HSE06 on r²SCAN geometries gives a Ga atom (with a share of the trapped electrons; neighbours O at 1.90, 1.96 and 1.99 Å; nearest metal Ga at 2.49 Å; 1.62 Å from the defect) at an O vacancy (charge 0; the missing O was bonded to 3 Ga; nearest metals Ga at 1.6 Å, Ga at 1.6 Å, Ga at 3.0 Å, Ga at 3.1 Å and Ga at 3.8 Å) in amorphous Ga2O3 (remark: such values missed their lab check; a learned potential made the glass) a quadrupole coupling C_Q of ⁷¹Ga of -26.0 MHz and a field-gradient asymmetry η of 0.28.
r²SCAN on r²SCAN+rVV10 geometries gives a C atom (bonded to 2 H and 2 C; C-C 1.52 Å; one of 3 alike) of intact adsorbed HexSH on Mo(110)-(2×1) with 0.5 ML of O in threefold hollow sites (coverage 0.89 per nm²) (remark: at best metastable, as a reacted form is lower; the hole is probably overscreened in this small cell) a Bader charge of C (with the core hole, counting its charge) of -1.06 e and an adsorbate's gain of Bader electrons with the core hole (which overstates the charge transfer) of 0.30.
harmonic transition-state theory on rev-vdW-DF2 predicts that Sc(cyclo[CCHCHCHCH])* → Sc* + cyclo[CCHCHCHCH]* on Al/Sc-terminated Al3Sc(111) (remark: this method missed its lab check on barriers; the saddle has no imaginary mode on a rigid slab; the program warned about an electronic state; a much lower path may exist; DFT didn't follow the whole path) has a log10 of the forward rate constant in s⁻¹ (200 °C) of -6.0, a log10 of the forward rate constant in s⁻¹ (300 °C) of -2.7, a log10 of the forward rate constant in s⁻¹ (400 °C) of -0.4 and a log10 of the backward rate constant in s⁻¹ (300 °C, per site at unit coverages) of 7.8.
rev-vdW-DF2 predicts that CH3CH(CH2)CH3 adlayer on the Al-terminated θ-CuAl2(001) surface (1.46 nm² cell) (remark: not checked against measurements; the surface itself rearranges) has a mean formation energy per adsorbate (3.4 per nm², against CH4(g) and H2(g)) of 1.89 eV, a mean formation energy per adsorbate (4.1 per nm², against CH4(g) and H2(g)) of 1.88 eV, a mean formation energy per adsorbate (4.8 per nm², against CH4(g) and H2(g)) of 2.09 eV and a mean formation energy per adsorbate (5.5 per nm², against CH4(g) and H2(g)) of 2.33 eV.